How well do first-principles methods describe ThIr3B2 (P6/mmm)?

Lattice constant a: expt.: 5.449 Å (CeCo3B2 type) | calculated: r2SCAN 5.465 Å